compound  symmetry  case  method  transition level above valence band (+1/0) [eV]  transition level below conduction band (+1/0) [eV]
C19H20O  Cmc2_1  F incorporated on the O sublattice (F_O)  r2SCAN+rVV10 with HSE06 band edges  0.88  3.50